Crystal, System, Functional, Remark, Activation barrier from the adsorbed reactant [eV]
elementary step Mo((CH3)3CN)2Cl2* → Mo((CH3)3CN)Cl2* + (CH3)3CN* on an O-precovered (11.4 nm⁻²) Mo(110) slab, 1.75 nm² cell, optB88-vdW//rev-vdW-DF2, "the same calculation in rev-vdW-DF2 missed its lab check on clean surfaces' barriers; the layer rearranges into a higher form than its reference, and a lower one may exist; it may split as it lands; the layer has a lower arrangement that the search missed", 0.81
CH3CH(CH2)NCHCHNCH(CH3)CH3* → CH3CH(CH3)NCHCHNC(CH2)CH3* + H* on the Al-terminated NiAl(100) surface, -, optB88-vdW//rev-vdW-DF2, the same calculation in rev-vdW-DF2 missed its lab check, 0.77
reaction AlH(CH3)2* → Al(CH3)2* + H* on Al-terminated θ-CuAl2(001) precovered with 2.2 dmap per nm², "1.83 nm² cell, dmap: 1-dimethylamino-2-propoxide", optB88-vdW//rev-vdW-DF2, "the same calculation in rev-vdW-DF2 missed its lab check on clean surfaces' barriers; the layer rearranges into a higher form than its reference, and a lower one may exist; the surface itself rearranges", 0.57
cyclo[CH2CHCHCHCHCH]* → C6H6* + H* on Ir(100), -, RPBE//rev-vdW-DF2, -, 0.66